Computed values

Tl2Hg3Te4 (space group Pmc2_1) / r2SCAN+rVV10 / net magnetic moment μ: 0.00 μB/atom
RuNb2O6 (space group Pbcn) / r2SCAN+U / net magnetic moment μ: 0.00 μB/atom
K2LiTa3O9 (space group Cmmm) / r2SCAN meta-GGA / net magnetic moment μ: 0.00 μB/atom
Zn2OSe (space group P3) / r2SCAN+rVV10 / net magnetic moment μ: 0.00 μB/atom
Co3TiS5 (space group C2/m) / r2SCAN+rVV10 / net magnetic moment μ: 0.00 μB/atom
Cs3Eu2F9 (space group P-3m1) / r2SCAN+rVV10 (remark: the magnetic order is undecided) / net magnetic moment μ: 0.86 μB/atom
MgCoMnAlO6 (space group R-3) / r2SCAN meta-GGA / net magnetic moment μ: 0.00 μB/atom
LiCdIn3Bi4 (space group P-43m) / r2SCAN+rVV10 / net magnetic moment μ: 0.00 μB/atom
La4Cu4O9 (space group Pmm2) / r2SCAN+U / net magnetic moment μ: 0.00 μB/atom
SrYO2 (space group P2_1/m) / r2SCAN meta-GGA (remark: the magnetic order is undecided) / net magnetic moment μ: 0.01 μB/atom
Ag5SbPON (space group Pmma) / r2SCAN+rVV10 / net magnetic moment μ: 0.00 μB/atom
VMoC (space group P21212) / r2SCAN meta-GGA / net magnetic moment μ: 0.00 μB/atom
FeS (space group I-4m2) / r2SCAN meta-GGA (remark: the magnetic order is undecided) / net magnetic moment μ: 0.00 μB/atom
CdGaBiSe (space group P3m1) / r2SCAN+D4 / net magnetic moment μ: 0.00 μB/atom
ScS2 (space group Pnma) / r2SCAN+rVV10 / net magnetic moment μ: 0.00 μB/atom
Ti4C (space group Pmn2_1) / r2SCAN meta-GGA / net magnetic moment μ: 0.00 μB/atom
FeRu4Al3 (space group P4/mmm) / r2SCAN meta-GGA / net magnetic moment μ: 0.00 μB/atom
BaCdOS (space group I-4m2) / r2SCAN meta-GGA / net magnetic moment μ: 0.00 μB/atom
MoF4 (space group P6_3/m) / r2SCAN+U+rVV10 / net magnetic moment μ: 0.00 μB/atom
MgCdZnO3 (space group P3m1) / r2SCAN meta-GGA / net magnetic moment μ: 0.01 μB/atom
K2Fe5Ge6O19(OH)3 (space group P3) / r2SCAN+U (remark: the magnetic order is undecided) / net magnetic moment μ: 0.13 μB/atom
Ag2CuSbO4 (space group P2_1/c) / r2SCAN+rVV10 / net magnetic moment μ: 0.00 μB/atom
TiGe5 (space group P6_3/mmc) / r2SCAN meta-GGA / net magnetic moment μ: 0.00 μB/atom
HfCrP (space group Pnma) / r2SCAN meta-GGA / net magnetic moment μ: 0.00 μB/atom